tetragonal Hg4 Mg1 Se1 Te4 (#82), under uniaxial strain of +1.5% in the [110] direction, other dimensions fixed by DFT-LDA → energy difference ΔE with respect to the unstrained lattice 1.420 meV/atom, longitudinal stress in uniaxial tension (+) or compression (−) 0.934 GPa
CuTlSe2 (I-42d), -0.75% biaxial strain in the (001) plane by PBE+U → energy difference ΔE with respect to the unstrained lattice 0.501 meV/atom, average in-plane stress (σ_xx + σ_yy)/2 (tensile > 0) -0.392 GPa